Simulation summary

- initially bare CoSi2(111), ending in a Si-Co-Si trilayer, after adsorbing 8.2 H per nm², A = 1.10 nm² per surface cell: r2SCAN+rVV10 (remark: from a provisional projection) ICOHP_avg,before of retained Co–Si back bonds for surface Co that ends up bonded to 1 added H -2.06 eV, ⟨ICOHP⟩ of intact Co–Si backbonds, after modification, surface Co with 1 added H -1.88 eV